Computed values

DFT (PBEsol) run on Hf₂Pt₂Co₂ZnGa (No. 115), at 6 GPa finished: D(E) averaged from about 0.2 eV below to about 0.2 eV above EF = 0.583 states/eV per atom, highest spin moment of any atom = 0.000 μB
DFT (PBEsol) run on Cs2TaCl6 (P-3m1), on the lattice of Cs2TaBr6 finished: D(E) averaged from about 0.2 eV below to about 0.2 eV above EF = 1.296 states/eV per atom
hybrid DFT (HSE06) run on RbHg4P3 (R-3m) finished: D(E) averaged from about 0.2 eV below to about 0.2 eV above EF = 0.047 states/eV per atom
r2SCAN+SOC run on Sr₂CaRuO₆ (No. 87), (001)-plane biaxial strain: -2.4% finished: D(E) averaged from about 0.2 eV below to about 0.2 eV above EF = 0.244 states/eV per atom, highest spin moment of any atom = 1.386 μB, maximum on-site orbital magnetic moment (absolute value) = 0.017 μB
DFT (PBEsol) run on CoAgCu3 (R3m), -3% biaxial strain in the (0001) plane, other dimensions held finished: D(E) averaged from about 0.2 eV below to about 0.2 eV above EF = 0.549 states/eV per atom, spin polarisation near the Fermi level = -42.93 %, highest spin moment of any atom = 1.465 μB, total energy per atom referenced to zero strain = 31.36 meV per atom, mean in-plane stress (negative in compression) = -14.47 GPa
hybrid DFT (HSE06) run on BaSrPt₂Ge₆ (No. 38) (remark: doubtful) finished: D(E) averaged from about 0.2 eV below to about 0.2 eV above EF = 0.292 states/eV per atom
r2SCAN+SOC run on CoPt₃Ni₂Si₃ (No. 44), uniaxial strain ∥ [001]: +1% finished: D(E) averaged from about 0.2 eV below to about 0.2 eV above EF = 0.643 states/eV per atom
DFT-LDA run on LaY₂B₆ (No. 166) finished: D(E) averaged from about 0.2 eV below to about 0.2 eV above EF = 0.441 states/eV per atom
DFT (r2SCAN) run on WC-type molybdenum monocarbide, uniaxial strain ∥ [1-100]: +1% finished: D(E) averaged from about 0.2 eV below to about 0.2 eV above EF = 0.198 states/eV per atom, Fermi velocity averaged over the Fermi surface = 5.793 10⁵ m/s, total energy per atom referenced to zero strain = 1.853 meV per atom, σ (uniaxial, tension positive) = 5.673 GPa
DFT (r2SCAN) run on Zr₃PbO (No. 63) finished: D(E) averaged from about 0.2 eV below to about 0.2 eV above EF = 0.687 states/eV per atom
LDA (VWN) run on ErAlSi₂ (No. 164) finished: D(E) averaged from about 0.2 eV below to about 0.2 eV above EF = 4.257 states/eV per atom, spin polarisation near the Fermi level = -95.05 %, highest spin moment of any atom = 2.404 μB
BLYP run on MnZn₂InN (No. 123) finished: D(E) averaged from about 0.2 eV below to about 0.2 eV above EF = 0.454 states/eV per atom, spin polarisation near the Fermi level = 3.78 %, highest spin moment of any atom = 3.054 μB